Simulation summary

optB86b-vdW run on a parallel bilayer of SnS2 on GaS in AbbA AbC stacking, sites lettered from the bottom, anions in capitals, strained to a common lattice (remark: not checked against measurements; sensitive to the choice of valence shells) finished: total energy with respect to AbbA BcA stacking = 69.20 meV per unit cell, d_int (distance between the layers' facing atomic planes) = 3.685 Å